| Crystal | Case | Theory | Remark | Closest Ti-Mo approach [Å] | Ti solute Bader net charge [e] | Expansion normal to the boundary relative to the clean boundary [Å] |
|---|---|---|---|---|---|---|
| Ti at the Σ3 STGB (boundary plane (111), tilt axis [1-10]) in bcc Mo | substituted for Mo, areal solute concentration 5.82 atoms/nm² | DFT (r2SCAN) | the solute's site lies off the boundary plane | 2.68 | 1.19 | 0.01 |